Within PET-MAD-S 1.6 (machine-learned potential), NbSTe [P-6m2, #187] (ordering with P-6m2 symmetry, 5% of pairs unlike) (remark: doubtful: it includes the strain energy of another functional's geometry) is found to have an energy relative to the P-6m2 ordering with 30% unlike pairs of 1.068 meV atom⁻¹.

MoSSe [P-3m1, #164] (ordering with P-3m1 symmetry, 10% of pairs unlike) was studied in GFN1-xTB (tight binding) (remark: doubtful: it relaxed to a cell whose proportions differ from the given one's by over 8%), where its energy relative to the P-6m2 ordering with 30% unlike pairs equals 24.99 meV atom⁻¹.

NbSeTe [P-3m1, #164] was studied in PET-OMat-S (machine-learned potential) (remark: doubtful: it includes the strain energy of another functional's geometry), where its energy relative to the P-6m2 ordering with 30% unlike pairs equals -17.58 meV atom⁻¹.

Ga2TeSe [P3m1, #156] was studied in r2SCAN+rVV10 (remark: doubtful: it includes the strain energy of another functional's geometry), where its energy relative to the P-6m2 ordering with 30% unlike pairs equals 0.210 meV atom⁻¹.

VSeTe [P-3m1, #164] (ordering with P-3m1 symmetry, 10% of pairs unlike) was studied in DFT (LDA) (remark: doubtful: it includes the strain energy of another functional's geometry), where its energy relative to the P-6m2 ordering with 30% unlike pairs equals -12.37 meV atom⁻¹.